Ga2SSe2 [Cm, #8]; DFT (LDA); hole conductivity effective mass (directional harmonic mean): 0.798 m₀
Ba3BiO [Pm-3m], In substituting for Bi, 1 in 8; hybrid DFT (HSE06) (remark: doubtful); near-Fermi-level density of states (DOS, window half-width ≈ 0.4 eV): 0.491 states/eV per atom
Mg2STe [R3m]; r²SCAN+D4+SOC; calculated smallest direct gap: 1.818 eV
Ga2Al4N3As3 [P3m1], Si substituting for As (next to 1 Al and 3 Ga), 1 in 9; DFT (r2SCAN); ΔE_sub: 1.00 eV